DFT results

| Compound | Symmetry | System | Method | Remark | Result |
|---|---|---|---|---|---|
| (0001)-oriented β-Si3N4 with 6.0 NH2 and 6.0 NH surface species per nm² | - | band of the rock of NH2 bonded to Si (the lower in wavenumber of 2 such; 2 modes per cell) at the reacting site after the step N-H* + SiMe3(NMe2) → N-SiMe2(NMe2)* + CH4, 1.5 nm² supercell | rev-vdW-DF2 | such values missed their lab check in r2SCAN+rVV10; the product may have lower forms; less sure, as it couples to atoms that were held | harmonic band position averaged over modes with intensities as weights 851 1/cm |
| diamond cubic Si | - | Se at a substitutional site adjacent to N at an interstitial site, charge +1, Cs symmetry, local vibrational mode: the highest of 3 | PBEsol at r2SCAN's lattice | - | harmonic vibrational frequency (64-site supercell, single k-point) 1013 1/cm |
| monoclinic InGaZnO4 | No. 10 | missing O atom adjacent to H at an interstitial site, Ga and Zn ordered in rows, charge +1, Cs symmetry, local vibrational mode: the 2nd highest of 3 | r2SCAN | - | harmonic wavenumber 925 1/cm; harmonic vibrational frequency (84-site supercell, single k-point) 923 1/cm |
| α-Al2O3(0001) (hydroxylated, bridging OH: 15.3 nm⁻²) | - | band of the O-H stretch of hydrogen-bonded OH bonded to two Al (the 3rd highest in wavenumber of 3 such; one mode per cell) at the reacting site after the step O-H* + SiMe3Cl → O-SiMe3* + HCl, 1.4 nm² supercell | PBEsol | such values missed their lab check in r2SCAN+rVV10; the product may have lower forms | harmonic wavenumber 3527 1/cm |
| α-quartz SiO2 | - | B substitutional on Si adjacent to a P substitutional on Si, charge 0, C1 symmetry, local vibrational mode: the highest of 6 | r2SCAN | its lab check passed, but had no case like this | harmonic wavenumber 1338 1/cm; harmonic vibrational frequency with the defect's ¹¹B replaced by ¹⁰B 1373 1/cm; ¹⁸O-labelled mode wavenumber in the harmonic approximation (label replacing one ¹⁶O at 1.37 Å from the B of the defect) 1329 1/cm |
| monoclinic HfO2 | - | N at an interstitial site adjacent to N at an interstitial site, charge -2, at a 3-fold site of O, C1 symmetry, local vibrational mode: the only one, mainly a stretch of N-N | HSE06 at r2SCAN's lattice | its lab check passed, but had no case like this | harmonic wavenumber 1667 1/cm |
| Ge(100)-(2×1):H with one H bonded to each Ge of every dimer | - | band of the symmetric N-C stretch of CH3 bonded to N (mixed with the rock of CH3 bonded to N; 3 modes per cell) at the reacting site after the step Ge-H* + Hf(NMe2)4 → Ge-Hf(NMe2)3* + HNMe2, 1.3 nm² supercell | rev-vdW-DF2 | the product may have lower forms | harmonic band position averaged over modes with intensities as weights 935 1/cm |
| gaseous BrCN⁺ | - | doublet, cation of: cyanogen bromide | ωB97X-D3(BJ) | - | ω_harm (mode 1 of 4, numbered by increasing wavenumber) 313 1/cm; ω_harm (mode 2 of 4, numbered by increasing wavenumber) 362 1/cm; ω_harm (mode 3 of 4, numbered by increasing wavenumber) 678 1/cm; ω_harm (mode 4 of 4, numbered by increasing wavenumber) 2021 1/cm |